First-principles data

ωB97X-V predicts that the transition state of the gas-phase reaction MoOCl4 + SiH3OH → Mo(OSiH3)(OH)Cl4 (singlet path; second reactant: a molecular model of a lone silanol, in its smallest model; surface modeled: silica) has an imaginary frequency ν‡ (absolute value) of 1189 cm-1 and a Hirshfeld charge of the first reactant fragment of 0.04 e.
ωB97X-D3(BJ) gives the activated complex in the gas-phase addition reaction between RuO4 and HCHO that gives RuO2(HCOO)(OH) (singlet reaction channel) (remark: spin-contaminated) an imaginary frequency ν‡ (absolute value) of 1118 cm-1, a Hirshfeld charge of the first reactant fragment of -0.16 e and a magnitude of the net spin population on the first reactant's atoms of 0.37.
ωB97X-D3(BJ) gives the oxidative addition (OA) saddle point of the gas-phase reaction Rh(CH2CHCH2)(CO)2 + Si2H6 → Rh(CH2CHCH2)(SiH3)2(CO)2 (singlet reaction channel) an imaginary frequency ν‡ (absolute value) of 163 cm-1 and a Hirshfeld charge of the first reactant fragment of 0.12 e.
ωB97X-D3(BJ) gives the gas-phase silyl-transfer TS leading from the reactants SiHCl3 and SiH4 to the products SiH3SiCl3 and H2 (singlet reaction channel) an imaginary frequency ν‡ (absolute value) of 1425 cm-1, a Si···H separation in the additional bonding contact between the reactants of 1.56 Å, a Mayer bond order (MBO) of the additional Si–H bond linking the reactants of 0.41 and a Hirshfeld charge of the first reactant fragment of -0.11 e.
ωB97X-D3(BJ) gives the first-order saddle point for formation of SiF3 and H2 from SiHF3 and atomic H via gas-phase abstraction (doublet pathway) an imaginary frequency ν‡ (absolute value) of 1337 cm-1, a Hirshfeld charge of the first reactant fragment of 0.00 e and an α minus β electron population on the first reactant's atoms of 0.47.
ωB97X-D3(BJ) gives the activated complex in the gas-phase addition reaction between MoO2I2 and H2 that gives MoH(O)(OH)I2 (singlet reaction channel) an imaginary frequency ν‡ (absolute value) of 1710 cm-1, a Mo···H separation in the additional bonding contact between the reactants of 1.85 Å, a Mayer bond order (MBO) of the additional Mo–H bond linking the reactants of 0.25 and a Hirshfeld charge of the first reactant fragment of -0.09 e.
ωB97X-D3(BJ) gives the transition state of the gas-phase ligand metathesis of NbF5 with SiH2I2 yielding NbF4I and SiH2FI (singlet reaction channel) an imaginary frequency ν‡ (absolute value) of 146 cm-1 and a Hirshfeld charge of the first reactant fragment of -0.04 e.
ωB97X-D3(BJ) gives the transition state of the gas-phase silylation GeCl4 + SiH2Cl2 → GeCl3SiHCl2 + HCl (singlet path) an imaginary frequency ν‡ (absolute value) of 1188 cm-1, a Ge···H separation in the additional bonding contact between the reactants of 1.76 Å, a Mayer bond order (MBO) of the additional Ge–H bond linking the reactants of 0.24, a Cl···Si separation in the additional bonding contact between the reactants of 3.43 Å, a Mayer bond order (MBO) of the additional Cl–Si bond linking the reactants of 0.13 and a Hirshfeld charge of the first reactant fragment of -0.15 e.